Si: the Si(001) surface with 1 B, 1 Cl and 4 H added, structure 0e9c39 was studied in PBEsol, where its energy from the start equals -4.10 eV. HfO2 in the polar orthorhombic phase after addition of 1 Al and removal of 1 Hf and 2 O (q = +1, structure 344163) was studied in PBEsol, where its energy from the start equals -0.25 eV.